reaction H2* + Cl* → HCl* + H* on Ni(111) by RPBE//rev-vdW-DF2 (remark: not checked against measurements) → reaction energy relative to isolated adsorbed species, without coadsorbate interactions 0.66 eV
pristine Pt(111), Cl atom (in Cl2MoO; bonded to Mo; one of 2 alike) of the adsorbed product of the step MoO2Cl2 → MoOCl2* + O*, coverage 0.94 per nm² by r²SCAN ΔSCF on r²SCAN+rVV10 geometries (remark: its lab check passed, but had no case like this; the program warned about the relaxation's electronic state; the product may have lower forms) → EB(Cl 2p3/2) (EF = 0, calibrated to one experimental line) 197.89 eV
the 180° domain wall on (31-40) in wurtzite AlN, an IDB* with a kink every 3½ cells, whose step moves those kinks, at +1% biaxial strain across the polar axis by r²SCAN+rVV10 (remark: this method missed its lab check) → expansion across the domain wall 4 pm
ZB GaAs, Gd dopant on a Ga site, neutral, 1e20 defects/cm³ by PBEsol (partly with r²SCAN force constants) + T-matrix and Boltzmann transport (remark: the same calculation in r2SCAN missed its lab check; from a small supercell, whose images affect the defect strongly) → average defect scattering rate of 0.5 THz phonons from the force-constant difference alone 0.30 ns⁻¹, average defect scattering rate of 1 THz phonons from the force-constant difference alone 13 ns⁻¹, average defect scattering rate of 1.5 THz phonons from the force-constant difference alone 110 ns⁻¹, average defect scattering rate of 2 THz phonons from the force-constant difference alone 90 ns⁻¹, average defect scattering rate of 3 THz phonons from the force-constant difference alone 48 ns⁻¹, average defect scattering rate of 4 THz phonons from the force-constant difference alone 5.4 ns⁻¹
pristine NiAl(110), I atom (bonded to 2 Ni and 2 Al of the surface) of reacted TiI4 (split into I3Ti (on Ni) and I (on Al and Ni)), coverage 1.08 per nm² by r²SCAN on r²SCAN+rVV10 geometries (remark: other products may be lower) → ground-state QTAIM charge of I -0.45 e, atoms-in-molecules (AIM) charge on I with the core vacancy present and its charge counted -0.06 e, adsorbate Bader electron gain in the core-hole state (overstates charge transfer) 0.68
orthorhombic antipolar polymorph of HfO2 with Pbca symmetry, clamped to the polar phase's (111) plane at -3% biaxial strain, in its own lowest orientation by PBEsol (remark: not checked against measurements) → total energy difference with respect to the Pca2_1 ferroelectric film -25.8 meV per formula unit
beta-Si3N4, B interstitial, charge +1 by HSE06 (partly with r²SCAN force constants) + T-matrix (remark: not checked against measurements; the defect's scattering is probably a little low; a weak resonance can come from the cell's size; this method makes the pure crystal's conductivity far too high) → frequency of resonant phonon scattering 5.2 THz
ZnInGaO4 (space group R3m), Pt dopant on a Zn site by DD-RSH-CAM (remark: spin-orbit coupling matters here, and is left out; less sure for a partly filled d or f shell; the carriers may be the host's own; a charge may not be stable; the host's gap may be too wide) → transition level (+4/+3) above Ev 0.31 eV, transition level (+4/+3) below Ec 4.16 eV
pristine Cu(100), ordered monolayer of the phosphonic acid C6H7O3P (R-PO(OH)2 → RPO3H* + ½ H2, R = phenyl), 5.26 molecules per nm², 2 per cell by BEEF-vdW on rev-vdW-DF2 geometries (remark: not checked against measurements) → work function of the bare surface 4.74 eV
free pair of neutral lithium and argon atoms, lowest electronic state found, relative to the separate atoms by scalar-relativistic Hartree-Fock (remark: not checked against measurements) → interatomic potential at 1.2 Å 12.65 eV, interatomic potential at 1.3 Å 8.554 eV, interatomic potential at 1.4 Å 5.768 eV, interatomic potential at 1.5 Å 3.894 eV, interatomic potential at 1.6 Å 2.644 eV, interatomic potential at 1.8 Å 1.271 eV
one N atom replacing one O atom in amorphous In-Ga-Zn oxide (In:Ga:Zn atomic ratio 1:1:2), mean over sites, Fermi level at the conduction band minimum, against ½N2 and ½O2 by DD-PBE0 (remark: a learned potential made the glass; not checked against measurements, and a related check on crystals missed) → formation energy at charge +1 6.19 eV, formation energy at charge -1 3.25 eV
SiF adsorbate layer on the mixed Ni–Si termination of NiSi(010) (axis convention b < a < c), 1.16 nm² cell by RPBE//rev-vdW-DF2 (remark: not checked against measurements; the surface itself rearranges; at best metastable in rev-vdW-DF2; a forced packing, past saturation) → average formation energy per adsorbate at a coverage of 13.9 nm⁻², relative to gas-phase HF, SiH4 and H2 -0.63 eV
single Cu adatom on Zn-substituted Ta(110) (Zn in 1/4 of the top layer) by transition-state theory on RPBE with r²SCAN+rVV10's prefactor (remark: not checked against measurements; the added element's arrangement is assumed; the prefactor is assumed, and may be tenfold off) → single-path rate of place exchange between adatom and surface atom at 25 °C 1.3 s⁻¹, single-path rate of place exchange between adatom and surface atom at 100 °C 400 s⁻¹, single-path rate of place exchange between adatom and surface atom at 250 °C 270000 s⁻¹, single-path rate of place exchange between adatom and surface atom at 400 °C 1e+07 s⁻¹
bare Ru(0001), reaction RuO4 → RuO3* + O* at a full inhibitor layer of hexafluoroacetylacetone (enol) (bound by Hhfac → C5HO2F6* + ½ H2; 2.5 per nm²), 1.57 nm² cell, gas at 10 Pa by transition-state theory on rev-vdW-DF2//r²SCAN+rVV10 (remark: not checked against measurements; from a constrained structure, not a true saddle; its electronic state is in doubt; the rate leaves out the wait in a deeper state, so may be far too fast; the top may be a constrained point on the way into the layer; with estimated vibrations) → Arrhenius activation energy for reaction from the adsorbed state (250 °C) 0.64 eV, log10 of the rate constant from the adsorbed state in s⁻¹ at 250 °C 5.9, log10 of the reactive sticking probability at 250 °C -8.3
wurtzite AlN with 16.7% In on the cation sublattice, the In atoms occupying only every other basal plane, stress-free, Al40In8N48 cell by LDA → static k value perpendicular to the c-axis at fixed strain 8.75, c-axis static dielectric constant, strain-clamped 9.97
amorphous-phase SiO2, one CO2 molecule, at one cell's bottleneck, in a ring of 9 Si and 9 O atoms, centred 2.2 Å from the nearest atom of the undisturbed glass, closest contact C to O 2.49 Å, at the transition state by r²SCAN+rVV10 (remark: a learned potential made the glass) → 7th highest harmonic vibrational wavenumber of the guest in the rigid glass 140 cm⁻¹, 8th highest harmonic vibrational wavenumber of the guest in the rigid glass 110 cm⁻¹
H-covered Si(001)-2×1 with rebonded SB steps, reaction H* + H* → H2(g) (recombinative desorption) at two neighbouring rebonded atoms at a step's foot (Ge-H and Ge-H), 4.73 nm² cell by RPBE//r²SCAN+rVV10 (remark: r2SCAN+rVV10 missed its lab check on barriers) → ΔE‡ 1.36 eV, ΔE‡_rev (adsorbed products) -0.01 eV, overall barrier height, largest energy difference between any state and a later, higher one, counting desorption 1.37 eV
NaAuIn2 (space group Cmcm), r2SCAN structure, axes a < c < b by PBEsol + Boltzmann transport with a constant relaxation time (remark: the same calculation in r2SCAN missed its lab check on Hall coefficients for a constant mean free path; the mean Hall coefficient's sign depends on the scattering that is assumed) → ordinary Hall effect (OHE) coefficient in a weak a-axis magnetic field at 295 K (negative for electrons) -1.81 ×10⁻¹⁰ m³/C, ordinary low-field Hall coefficient RH for B ∥ b at 295 K (negative for electrons) 0.161 ×10⁻¹⁰ m³/C, ordinary weak-field Hall coefficient at 295 K with the field along the c axis (negative for electron-like carriers) 2.51 ×10⁻¹⁰ m³/C, direction-averaged ordinary low-field Hall coefficient RH at 295 K (negative for electrons) 0.288 ×10⁻¹⁰ m³/C
an O vacancy near the interface of amorphous SiO2 on amorphous InGaZnO4 (model 2), 5.2 Å into the amorphous InGaZnO4 from interface 1, at a site bonded to 1 Ga + 1 In + 2 Zn by TASK (remark: one site in one model; a metastable level in HSE06; the glass itself may hold the carrier; a nearby site is lower; a lower state of another sort isn't counted; not converged with the cell's size; a lower structure may be missing; the same calculation in HSE06 missed its lab check) → E(+2/+1) − EV, with EV of amorphous InGaZnO4 2.25 eV
tetragonal (P42/nmc) ZrO2 with Ce on 6.25% of the cation sites, clamped to the polar phase's (111) plane at +2% biaxial strain, in its own lowest orientation, one quasi-random Zr30Ce2O64 cell by r²SCAN (remark: not checked against measurements; the tetragonal cell is distorted, and is tetragonal only on average) → pseudocubic lattice parameter, shortest axis 5.145 Å, intermediate axis length of the pseudocubic unit cell 5.149 Å, largest of the three pseudocubic cell lengths 5.297 Å
otherwise H-saturated Si(110) surface, band of the antisymmetric Si-H stretch of SiH2 bonded to Cl and Ge (one mode per cell) at the reacting site after the step SiH2Cl2(g) → SiH2Cl* + Cl* (at two bonded surface atoms (bare Ge and bare Ge)), 1.3 nm² cell by PBEsol (remark: the product may have lower forms) → average bond length for the stretching mode 1.494 Å
the reaction Al(N(CH3)2)(CH3)* → Al(N(CH3)2)* + CH3* on Al-terminated Al3Ta(110) by r²SCAN+rVV10//rev-vdW-DF2 (remark: the same calculation in rev-vdW-DF2 missed its lab check) → forward barrier Ea,fwd, referenced to the adsorbed reactant 1.16 eV
hydroxylated α-Al2O3(0001) with 15.3 bridging OH/nm², reaction O-H* + Ta(NMe2)5 → O-Ta(NMe2)4* + HNMe2 (first ligand exchange), 1.37 nm² cell by transition-state theory on rev-vdW-DF2//r²SCAN+rVV10 (remark: r2SCAN+rVV10 missed its lab check on barriers) → log10(k/s⁻¹) from the adsorbed state at 100 °C -3.1, log10(k/s⁻¹) from the adsorbed state at 200 °C 0.3, log10(k/s⁻¹) from the adsorbed state at 300 °C 2.6, log10(k/s⁻¹) from the adsorbed state at 400 °C 4.2
gaseous NbBr4, name: niobium tetrabromide by binary-encounter-Bethe (BEB) theory on Hartree-Fock orbitals with an ωB97M-V threshold (remark: not checked against measurements; its ionization threshold is unsure; Hartree-Fock's electronic state may differ from DFT's) → total electron-impact ionization cross section at 8 eV 0.0138 Å², total electron-impact ionization cross section at 10 eV 0.231 Å², total electron-impact ionization cross section at 12 eV 0.571 Å², total electron-impact ionization cross section at 15 eV 3.23 Å², total electron-impact ionization cross section at 20 eV 8.37 Å², total electron-impact ionization cross section at 30 eV 14.3 Å²
one added water molecule (whole or as two hydroxyls) in amorphous In-Ga-Zn oxide (In:Ga:Zn = 2:1:3), mean over sites beside voids, Fermi level at the conduction band minimum, against water vapour by HSE06 (remark: a learned potential made the glass; not checked against measurements, and a related check on crystals missed; without dispersion) → formation energy (charge 0, as two hydroxyls) -0.96 eV, formation energy (charge 0, as a whole molecule) -0.17 eV
wurtzite ZnO (space group P63mc), N on O's site, charge -1, no free-carrier scattering, averaged over directions by PBEsol (partly with r²SCAN force constants) + T-matrix and Boltzmann transport (remark: the same calculation in r2SCAN missed its lab check on dopants that give free carriers; the defect's scattering is probably a little low) → defect density threshold for 10% suppression of κph at T = 300 K 2.1e+20 cm^-3
substitutional Mg on the Al site with a paired N vacancy at the 180° domain boundary on the (10-10) plane in wurtzite AlN, the zigzag inversion boundary IDB*, charge +2, defect at (0.333, 0.667, 0) and (-0.333, 0.333, 0) of the non-polar parent's cell, one defect per 93 Å² of wall by HSE06 on r²SCAN+rVV10 geometries (remark: not checked against measurements; uncorrected for its images' field, which can attract the wall) → domain-wall binding energy of the defect (positive = bound) 0.576 eV, abs(ΔE) between the two domains 0.000 eV
gaseous GaBr3(thf)⁻, doublet, in loosely held pieces, anion of: tribromo(tetrahydrofuran)gallium by ωB97X-D3(BJ) → net atomic charge of gallium in the Hirshfeld scheme 0.12 e, least positive Hirshfeld charge at a single Br center -0.36 e, maximum Hirshfeld partial charge among the Br atoms -0.31 e, Hirshfeld spin population ρ_spin(Ga) 0.62, Hirshfeld spin population ρ_spin of each Br 0.12
magnesium and silicon co-doped GaN, rocksalt phase, at 12.5% and 12.5% of the cation sites, respectively, stress-free, one quasi-random Ga36Mg6Si6N48 cell by r²SCAN+rVV10 → average Bader charge per Ga atom 1.75 e, average Bader charge per Si atom 3.10 e, average Bader charge per Mg atom 1.72 e, average Bader charge per N atom -1.92 e
gas-phase ion-pair formation e⁻ + TMDSO → CH3SiH(O)CH3⁻ + SiHMe2⁺ + e⁻, parent molecule: 1,1,3,3-tetramethyldisiloxane by PBE0-D3(BJ)//ωB97X-D3(BJ) (remark: not checked against measurements) → thermodynamic threshold energy at 0 K 9.41 eV
isolated slab with 8 metal-atom layers built from bulk ferroelectric Pca21 ZrO2 in the (101) orientation, polar axis c, with 3 × (O replaced by NH) on each face per 37 Å² cell, faces named by its polarization as cut by r²SCAN on r²SCAN+rVV10 geometries (remark: not checked against measurements) → bulk energy of the parent phase with respect to monoclinic P21/c bulk 50.0 meV per cation
SiH4* + Cl* → SiH3* + HCl* on W(110) by r²SCAN+rVV10//rev-vdW-DF2 (remark: not checked against measurements) → reaction energy relative to isolated adsorbed species, without coadsorbate interactions 2.23 eV